First-principles data

- PtSiS (P213, no. 198): PBEsol formation energy per atom -0.79 eV/atom
- Nd2PdO4 (I4/mmm, no. 139): r2SCAN cell volume per atom 14.2 Å³/atom
- CsNi3Ge2Si2 (R-3m, no. 166): PBEsol formation energy per atom -0.34 eV/atom
- Zr3Sb (P42/n), (101) surface: r2SCAN electron work function 3.73 eV
- Co6Ga2N (I4/mmm, no. 139): r2SCAN bulk modulus B 196 GPa
- NaLi6V8B18F2 (P3m1, no. 156): r2SCAN density 3.50 g/cc, signed distance to the hull of all other phases (positive above) 29 meV atom⁻¹, E_coh 5.50 eV/atom, DOS at E_F 0.32 per eV per atom
- NiIn5V6O24 (P-1): r2SCAN+U (remark: the magnetic order is undecided) total magnetic moment per atom 0.03 μB/atom
- Tc3Co (Pmm2, no. 25): r2SCAN density 11.02 g/cc, signed distance to the hull of all other phases (positive above) 34 meV atom⁻¹, E_coh 5.84 eV/atom, DOS at E_F 0.81 per eV per atom
- CaCrO4 (I41/amd): r2SCAN theoretical min. direct gap 2.60 eV
- Th2Co3 (Cmce, no. 64): r2SCAN cell volume per atom 18.7 Å³/atom
- ZrSn (111) surface (Cmcm, no. 63): r2SCAN surface energy γ 0.88 J/m2
- Mn5Sc2O8 (Cmmm): HSE06 (remark: the magnetic order is undecided) total magnetic moment per atom 0.33 μB/atom
- GeSi2O6 (P32, no. 145): r2SCAN formation energy per atom -2.59 eV/atom
- Cu2AlTe3 (Imm2, no. 44): r2SCAN theoretical E_g 0.00 eV
- HgZn2GaAsSe3 (100) surface (Pmm2, no. 25): r2SCAN+rVV10 surface energy γ 0.61 J/m2
- Ba3Lu2O5Cl2 (I4/mmm, no. 139): r2SCAN formation energy per atom -3.35 eV/atom
- Hf26O49Se3 (P1, no. 1): r2SCAN formation energy per atom -3.63 eV/atom
- CsAgHfTeS2 (P21/m): r2SCAN formation energy per atom -1.29 eV/atom
- Hf3GeSe7 (P-3, no. 147): r2SCAN density 6.78 g/cc, signed distance to the hull of all other phases (positive above) 44 meV atom⁻¹, E_coh 4.97 eV/atom
- AlPoI (Pmn21): HSE06 theoretical min. direct gap 2.76 eV
- ZrSn2N4 (Imma, no. 74): r2SCAN+rVV10 rigidity modulus 98 GPa, Young's modulus E 252 GPa
- AcSnGe (Cmmm), (061) surface: r2SCAN surface energy γ 0.68 J/m2
- Ni12Sb3As2 (P2/m, no. 10): HSE06 theoretical E_g 0.00 eV
- CaLaGaO4 (110) surface (Pnma, no. 62): r2SCAN surface energy γ 1.34 J/m2